Simulation summary

[rSCAN] AgCu2Sn (P-6m2), +1.6% equibiaxial strain in (0001): DOS within ~0.2 eV of EF = 0.398 states/eV per atom, ⟨vF⟩ = 9.680 10⁵ m/s
[DFT-PBE] TiIrCoAl (Pmmm): DOS within ~0.2 eV of EF = 0.491 states/eV per atom, ⟨vF⟩ = 3.140 10⁵ m/s, spin polarization around the Fermi energy = 45.09 %, maximum spin magnetic moment on a single atom = 0.860 μ_B
[DFT-PBEsol] TiAl2 (Cmmm), +2% axial strain in the [010] direction: DOS within ~0.2 eV of EF = 0.458 states/eV per atom
[DFT-PBEsol] Mn2PdZn (P4/mmm), +1.2% equibiaxial strain in (001) (remark: not the ground state): DOS within ~0.2 eV of EF = 0.632 states/eV per atom, ⟨vF⟩ = 4.417 10⁵ m/s, spin polarization around the Fermi energy = -39.71 %, maximum spin magnetic moment on a single atom = 3.672 μ_B
[DFT-PBE] MnNi2CoB2 (Cm): DOS within ~0.2 eV of EF = 0.878 states/eV per atom, spin polarization around the Fermi energy = -34.27 %, maximum spin magnetic moment on a single atom = 2.668 μ_B
[DFT-PBE] Ag3CuNi2Sn2 (Amm2) (remark: doubtful): DOS within ~0.2 eV of EF = 0.444 states/eV per atom
[r2SCAN+rVV10] Ta2TiCN2 (Amm2): DOS within ~0.2 eV of EF = 0.406 states/eV per atom
[DFT-PBE] AlV3O6 (R3), +1.2% axial strain in the [0001] direction: DOS within ~0.2 eV of EF = 0.678 states/eV per atom, spin polarization around the Fermi energy = 99.71 %, maximum spin magnetic moment on a single atom = 1.867 μ_B, strain energy = 0.900 meV/atom, uniaxial stress (tension positive) = 2.737 GPa